Computed values

OFR2 run on Au8In2Bi (P-1), ε_biax = +1.6% in the (100) plane finished: computed bandgap = 0.00 eV
RPA@r2SCAN run on Au5Ge (C2/m) (remark: doubtful: it includes the strain energy of another functional's geometry) finished: formation energy = 0.11 eV per atom